Calculated properties

Q: What does PBE+D3(BJ) give for beta-carborundum (remark: doubtful: it includes the strain energy of another functional's geometry)?
A: The energy per atom referenced to the P63mc structure is 0.50 meV per atom.